Computed values

Mg2Cd2PdPtCu6 [R3m] was studied in BEEF-vdW, where its density of electronic states g(E) within roughly 0.4 eV on either side of the Fermi level equals 0.306 states/eV per atom.
A neutral arsenic vacancy in SnAs [I4mm] (periodic cell with 32 atoms) was studied in TASK, where its density of electronic states g(E) within roughly 0.4 eV on either side of the Fermi level equals 0.264 states/eV per atom.
Ni<sub>2</sub>SrBa<sub>3</sub>O<sub>8</sub> [Amm2] was studied in r2SCAN, where its density of electronic states g(E) within roughly 0.4 eV on either side of the Fermi level equals 0.730 states/eV per atom, its degree of spin polarisation around E<sub>F</sub> equals -16.24 % and its maximum atom-resolved spin moment equals 0.578 Bohr magnetons.
Within rev-vdW-DF2, a lead-for-aluminum substitution in AlGaCu<sub>2</sub>Sc<sub>4</sub> [R-3m] (1/4 substitution) is found to have a density of electronic states g(E) within roughly 0.4 eV on either side of the Fermi level of 0.735 states/eV per atom.
Within r2SCAN, a neutral tellurium self-interstitial in Y<sub>8</sub>As<sub>3</sub>Te<sub>4</sub>Se [R-3m] (periodic cell with 32 atoms) is found to have a density of electronic states g(E) within roughly 0.4 eV on either side of the Fermi level of 0.318 states/eV per atom.
Within HSE03, In<sub>3</sub>Hf<sub>12</sub>Mg [P4/mmm] is found to have a density of electronic states g(E) within roughly 0.4 eV on either side of the Fermi level of 0.731 states/eV per atom.
Cd substituting for V in NiV2S4 [P-1] (1 in 10) was studied in optB88-vdW, where its density of electronic states g(E) within roughly 0.4 eV on either side of the Fermi level equals 0.720 states/eV per atom.
Within r2SCAN+rVV10, Rh<sub>3</sub>Ir [Pm-3m] is found to have a density of electronic states g(E) within roughly 0.4 eV on either side of the Fermi level of 1.212 states/eV per atom.